Computed values

orthorhombic NaDyF4 (Pnma)
functional: DFT (r2SCAN)
ρ_calc: 6.01 g/cc
signed distance to the hull of all other phases (positive above): 6 meV/atom

RbBiMo2O8 (P-3m1)
functional: hybrid DFT (HSE06)
theoretical smallest valence-to-conduction band separation at the same k-point: 4.70 eV
theoretical band gap including spin-orbit coupling: 4.07 eV

rhombohedral Li3Zr4Ni4In3Pb (R3m)
functional: hybrid DFT (HSE06)
theoretical smallest valence-to-conduction band separation at the same k-point: 1.05 eV
ρ_calc: 7.89 g/cc
signed distance to the hull of all other phases (positive above): 16 meV/atom

hexagonal Rb2KAg9Au6 (20-23) (P6/mmm)
functional: DFT (r2SCAN)
surface energy per unit area: 0.68 J m⁻²

CsRbCdSnTe4 (P-42c), (110) surface
functional: r²SCAN+rVV10
remark: may be polar
surface energy per unit area: 0.66 J m⁻²

tetragonal BiNiO4 (I41md)
functional: r²SCAN+U
site magnetic moment (max.): 1.17 μB
saturation magnetization: 0.17 T
energy of the lowest non-ferromagnetic order relative to the ferromagnetic state: 39 meV per magnetic atom

CaAg7Al5 (Imm2)
functional: DFT (r2SCAN)
photon-energy span of the hyperbolic band: 0.00 eV
chroma C*: 0.0
lightness in CIE L*a*b* colour space: 85
colour coordinate a*: 0.00
CIELAB yellow-blue coordinate b*: 0.0
smallest principal value of ħω_p: 3.75 eV

triclinic (PH4)Cl·3HF (P1), wavelength: 1064
functional: at 1064 nm, r²SCAN carried to HSE06's gap by Miller's rule
max. d_eff (phase-matched, λ = 1064 nm): 1.76 pm/V
d_eff²/n³ for phase-matched SHG at 1064 nm: 0.98 pm²/V²
powder SHG coefficient at 1064 nm: 1.29 pm/V
maximum second-order NLO coefficient d with the second harmonic co-polarized with the 1064 nm pump: 2.28 pm/V

orthorhombic La2SnS5 (Pbam)
functional: hybrid DFT (HSE06)
theoretical energy band gap: 0.59 eV

rhombohedral MgCdTeSe (R3m)
functional: r²SCAN+rVV10
bulk modulus B_0: 45 GPa

orthorhombic LuAlMoO6 (Pna21)
functional: r²SCAN+U
bulk modulus B_0: 191 GPa

orthorhombic Be3I4Br2 (Pna21)
functional: HSE06+D3
remark: with a line 81% as strong at 381 cm⁻¹
frequency ω of the mode with the highest IR intensity at the HSE06 level: 427 cm^-1

rhombohedral GeCl3 (R-3c)
functional: r²SCAN+rVV10
degree of current spin polarization (negative when minority-spin dominated): 0.00 %
square root of the Fermi-surface average of v_F²: 3.29 10⁵ m/s
ħω_p (minimum over directions): 2.22 eV
resistivity × mean free path (ρλ): 32.3 10⁻¹⁶ Ω m²
(ρλ)_min (best transport axis): 26.8 10⁻¹⁶ Ω m²
ρλ along the worst axis: 35.9 10⁻¹⁶ Ω m²

triclinic La2LuTh4N7 (-121) (P1)
functional: DFT (r2SCAN)
surface energy per unit area: 1.12 J m⁻²

rhombohedral Rb2Na2Sn2Sb2BrCl (R3m)
functional: a learned potential
ΔE from this crystal to the lowest-energy alternative found by structure search (both optimized with a machine-learned interatomic potential): -12 meV/atom

rhombohedral Mg2Zn2GaAsSe4 (R3m)
functional: DFT (r2SCAN)
ρ_calc: 4.41 g/cc
cohesive energy: 3.21 eV per atom